Simulation summary

crystal	space group	system	theory	remark	magnetic moment [μB per atom]
DyMn2O6	P-31m, #162	-	HISS	-	0.0
CoMn3Ni4	P4/mmm	+1.6% uniaxial strain along [110]	BLYP	not the ground state	1.0